DFT results

## isolated slab with 6 metal-atom layers built from bulk P42/nmc HfO2 in the (101) orientation, indexed on a 3.6 × 3.6 × 5.2 Å cell, with 2 H2O taken up on each face, doped with 1 Al for Hf and 1 interstitial H per 45 Å² cell, dopants in the middle layers
r2SCAN+rVV10 results
remark: not checked against measurements; the doped film is only metastable
avg. effective CN of Al: 5.8
mean Al–ligand bond length: 1.929 angstrom
average q_Bader(Al): 2.52 e
smallest Al-to-H distance r_min: 2.19 angstrom
average change in the vectors between bonded atoms far from any dopant: 0.10 angstrom

## free-standing TiO2(110) thin film (rutile, P42/mnm, 6 cation layers), 2×1, bare, 1 Al for Ti and 1 interstitial H per cell (38 Å²), dopants in the middle layers of the film
r2SCAN+rVV10 results
remark: not checked against measurements
avg. effective CN of Al: 5.9
mean Al–ligand bond length: 1.912 angstrom
average q_Bader(Al): 2.53 e
smallest Al-to-H distance r_min: 2.32 angstrom
average change in the vectors between bonded atoms far from any dopant: 0.02 angstrom